First-principles data

formula & space group & case & functional & net atomic charge of Sb from Bader analysis, site nearest the fault plane [e] & nearest-neighbour distance of Sb at the site closest to the fault plane [angstrom] & Q$_{Bader}$(Sb), far from the fault [e] & distance between Sb and its closest neighboring atom, far from the fault [angstrom] & ΔV$_{rel}$ at a site remote from the fault plane [Å3] \\
\hline
Os & P6$_{3}$/mmc & antimony on an osmium site at an I2-type (0001) stacking fault & r²SCAN & 0.56 & 2.779 & 0.67 & 2.738 & 5.3 \\